Computed values

the intermediate in the aqueous cleavage of the Si-Br bond of Si(SiH3)3-Br (a cluster model of silicon after a halogen's etch) by acid hydrolysis with H3O⁺, 6 further explicit waters, etchant at 1 mol/L, associative path; at this point: adduct | ωB97M-V/SMD//B3LYP-D4 | Si-Br Wiberg bond order (bond to the leaving group): 0.28 | intrinsic atomic orbital charge on the central Si: 0.33 e | intrinsic atomic orbital charge on the leaving Br: -0.68 e | Si-O Wiberg bond order (new bond): 0.46